DFT results

[MACE-MPA-0+D3(BJ) (machine-learned potential)] Y4S5O (Cm): G_Hill = 24.50 GPa, Young's modulus (Voigt–Reuss–Hill average) = 66.31 GPa, Poisson's ratio (Voigt–Reuss–Hill average) = 0.353, longitudinal acoustic velocity (polycrystalline average) = 5.128 km/s, polycrystalline transverse sound velocity = 2.444 km/s, Debye temperature derived from elastic moduli = 294.2 K
[SevenNet-l3i5 (machine-learned potential)] Al2 Ga1 Ni9 (P4/mmm): G_Hill = 71.85 GPa, Young's modulus (Voigt–Reuss–Hill average) = 191.6 GPa, C11 = 246.6 GPa, C12 = 165.4 GPa, C13 = 164.5 GPa, C33 = 245.4 GPa
[PET-OMat-S (machine-learned potential)] CsSnF3 (Pm-3m): G_Hill = 17.00 GPa, Young's modulus (Voigt–Reuss–Hill average) = 44.84 GPa, C11 = 74.41 GPa, C12 = 24.69 GPa, C44 = 13.12 GPa, Poisson's ratio (Voigt–Reuss–Hill average) = 0.319
[DFT-PBEsol] chalcopyrite cadmium tin arsenide (I-42d): G_Hill = 23.55 GPa, Young's modulus (Voigt–Reuss–Hill average) = 61.82 GPa, C11 = 75.89 GPa, C12 = 44.92 GPa, C13 = 44.59 GPa, C33 = 74.64 GPa [experiment: Young's modulus = 75 GPa]